Calculated properties

At the r2SCAN level, Nb on Zr's site next to Sr on Zr's site in monoclinic ZrO2 in P21/c (charge -1, atom: Sr with 7 O at 2.28 to 2.45 Å, part of the defect) shows a ground-state partial charge on strontium from Bader analysis of 1.58 e.